- willemite-II trisilicon tetranitride, (001) biaxial strain, ε = +0.5%: DFT-PBEsol E(ε) − E(0) 0.495 meV per atom, average in-plane stress (tensile positive) 1.781 GPa